{"formula": "NiGa2Se4", "sg": "I-42m", "xc": "DFT-PBE", "lattice constant a [Å]": 5.454, "lattice constant c [Å]": 11.47, "density [g/cm³]": 5.005, "mean distance to the nearest neighbour [Å]": 2.400, "shortest distance from Se to its first shell of neighbours [Å]": 2.374, "longest distance from Se to its first shell of neighbours [Å]": 2.465}
{"formula": "zincblende gallium(III) phosphide", "sg": "F4̄3m", "case": "same cell size and shape as AlP", "xc": "DFT-PBE", "mean distance to the nearest neighbour [Å]": 2.384, "mean distance from the Ga site to its 4 nearest neighbours [Å]": 2.384}